Calculated properties

[MACE-MPA-0 (machine-learned potential)] Y6Sc2O [Fm-3m]: lowest q = 0 optical phonon frequency ν_opt (minus sign if imaginary) = 50.52 cm^-1
[rev-vdW-DF2] Sb4S3 [R-3m]: lowest q = 0 optical phonon frequency ν_opt (minus sign if imaginary) = 29.73 cm^-1
[DFT (PBEsol)] Ta3Ru4Ti [I4/mmm, no. 139]: lowest q = 0 optical phonon frequency ν_opt (minus sign if imaginary) = 101.6 cm^-1
[CHGNet 0.3.0 (machine-learned potential)] CrSbO4 [Cmmm, no. 65]: lowest q = 0 optical phonon frequency ν_opt (minus sign if imaginary) = 70.29 cm^-1
[hybrid DFT (HSE06)] YFe [P63/mmc]: lowest q = 0 optical phonon frequency ν_opt (minus sign if imaginary) = 97.79 cm^-1
[DFT (PBEsol)] V3SiO [Cmcm, no. 63]: lowest q = 0 optical phonon frequency ν_opt (minus sign if imaginary) = 156.2 cm^-1
[DFT (PBEsol)] Ca4Mn4P4CN3 [I4mm, no. 107]: lowest q = 0 optical phonon frequency ν_opt (minus sign if imaginary) = 148.4 cm^-1
[MACE-MPA-0 (machine-learned potential)] TaCu5 [P4/mmm, no. 123]: lowest q = 0 optical phonon frequency ν_opt (minus sign if imaginary) = 70.91 cm^-1
[EAM (force field)] Pd3Pt2Ni3 [R3m, no. 160]: lowest q = 0 optical phonon frequency ν_opt (minus sign if imaginary) = 31.23 cm^-1
[hybrid DFT (HSE06)] Mo6SnPb [P4/mmm]: lowest q = 0 optical phonon frequency ν_opt (minus sign if imaginary) = -126.5 cm^-1
[HSE06+D3(BJ)] C2H12F6N6Ti [C2/m, no. 12]: lowest q = 0 optical phonon frequency ν_opt (minus sign if imaginary) = 51.34 cm^-1
[SevenNet-l3i5+D3(BJ) (machine-learned potential)] Sr2NiH4 [I4/mmm, no. 139]: lowest q = 0 optical phonon frequency ν_opt (minus sign if imaginary) = 81.21 cm^-1
[DFT (PBEsol)] Sc2YAlN4 [Cm, no. 8]: lowest q = 0 optical phonon frequency ν_opt (minus sign if imaginary) = 178.6 cm^-1
[hybrid DFT (HSE06)] RuNi2Al3 [P-3m1, no. 164]: lowest q = 0 optical phonon frequency ν_opt (minus sign if imaginary) = 152.3 cm^-1
[PET-OMat-S (machine-learned potential)] KErS2 [P63/mmc]: lowest q = 0 optical phonon frequency ν_opt (minus sign if imaginary) = 35.78 cm^-1
[DFT (PBEsol)] UV2 [Fd-3m], +4.5% uniaxial strain along [001]: lowest q = 0 optical phonon frequency ν_opt (minus sign if imaginary) = 79.61 cm^-1
[DFT (r2SCAN)] Eu2PtCuAl4 [Amm2, no. 38]: lowest q = 0 optical phonon frequency ν_opt (minus sign if imaginary) = 75.89 cm^-1
[DFT (PBEsol)] Sc4ZrAg5 [P4/mmm, no. 123]: lowest q = 0 optical phonon frequency ν_opt (minus sign if imaginary) = 49.72 cm^-1
[PET-OMat-S (machine-learned potential)] Sn2Pb6Se6TeS [Imm2, no. 44]: lowest q = 0 optical phonon frequency ν_opt (minus sign if imaginary) = -32.93 cm^-1
[MACE-MPA-0 (machine-learned potential)] LaPtAs [I4_1md, no. 109]: lowest q = 0 optical phonon frequency ν_opt (minus sign if imaginary) = 14.89 cm^-1
[PET-MAD-S 1.6 (machine-learned potential)] Ag5Cu3 [P4/mmm, no. 123]: lowest q = 0 optical phonon frequency ν_opt (minus sign if imaginary) = 49.56 cm^-1
[PET-OMat-S (machine-learned potential)] CoNi12Cu3 [P4/mmm]: lowest q = 0 optical phonon frequency ν_opt (minus sign if imaginary) = 81.81 cm^-1
[SevenNet-0 (machine-learned potential)] V3Cu [Cmmm] (remark: doubtful: it relaxed to a cell whose proportions differ from the given one's by over 8%): lowest q = 0 optical phonon frequency ν_opt (minus sign if imaginary) = 76.58 cm^-1
[vdW-DF2] Hg2CdSTe2 [I-4m2, no. 119]: lowest q = 0 optical phonon frequency ν_opt (minus sign if imaginary) = 14.11 cm^-1